Computed values

DFT-r2SCAN gives the Pb3S2Te(010) surface in C2/c, #15 (19.5 Å film) an E_surf of 0.3 J m-2.
DFT-r2SCAN gives Cu substituting for Co in Co2AuSn4 in R-3m (1 in 8) an energy of substitution of -0.2 eV.
DFT-r2SCAN gives Sb_{As} in Sc3AsTe3 in P21/m, #11 (1 in 4) an average DOS within approximately ±0.4 eV of the Fermi level of 0.154 states/eV per atom.
DFT-HSE06 gives Ta substituting for Zr (next to 12 Co, 1 Nb and 3 Zr) in Zr3NbCo8 in R3m (16.7% Ta) (remark: doubtful: the cells may differ in a second way, such as a distortion that only some of them made, so their differences needn't come from the stated change) an average DOS within approximately ±0.4 eV of the Fermi level of 0.796 states/eV per atom.
DFT-PBEsol predicts that HfCrAs in P-62m has a volume per atom of 15 Å^3/atom.
DFT-r2SCAN gives neutral Mo_{W} (14-fold site) in TaW2Mo in P4mm, #99 (32-atom cell) an average DOS within approximately ±0.4 eV of the Fermi level of 0.419 states/eV per atom.
DFT-HSE06 predicts that Ir_{Rh} in InRhF6 in R-3, #148 (1 in 4) (remark: doubtful: it includes the strain energy of another functional's geometry) has an energy of substitution of 1.3 eV.
DFT-HSE06 gives Ca2MgTe3 in Immm, #71 a theoretical bandgap of 2.5 eV.
PET-MAD-S 1.6+D3(BJ) (machine-learned potential) predicts that Al6AsP5 in R3 has a K0 of 82 GPa.
rVV10 predicts that Se substituting for Te in GeBiTe3 in P-31m (1 in 18) has an energy of substitution of -0.2 eV.
DFT-r2SCAN predicts that Pb substituting for In (next to 6 Pd) in Y2PtPd3In2 in P3m1 (1 in 8) has an a of 4.582 Å, a c of 8.949 Å, an avg. dopant–NN distance (6 neighbors) of 2.795 Å and a volumetric strain based on volume per atom of 0.406 %.
DFT-r2SCAN gives the (110) surface of CoPS in Pmn21 (13.3 Å film) an average nearest-neighbour interatomic distance of 2.163 Å, a slab thickness between the outermost nuclei of 11.59 Å and a minimum atomic pair distance r_min of 2.109 Å.